wurtzite GaN (P63mc), In on Ga's site next to a vacancy of N, charge 0, spin 1/2, about Cs symmetry, nucleus: Ga with 3 N at 1.95 Å, with the most spin / DD-PBE0 on HSE06 geometries / ⁶⁹Ga quadrupole coupling constant: 25.1 MHz / ∫(ρ↑ − ρ↓) dV over the atom's Voronoi cell: 0.235 electrons
beta-Ga2O3 (No. 12), In_Ga–Zn_Ga complex, charge 0, spin 1/2, on the Ga site with 4 O at a mean 1.84 Å and the Ga site with 6 O at a mean 2.00 Å, about Cs symmetry, nucleus: Ga with 6 O at 1.92 to 2.08 Å, 2.05 Å from the atom with the most spin, mean of 2 alike / PBEsol on HSE06 geometries / ⁶⁹Ga quadrupole coupling constant: 11.2 MHz / ∫(ρ↑ − ρ↓) dV over the atom's Voronoi cell: -0.005 electrons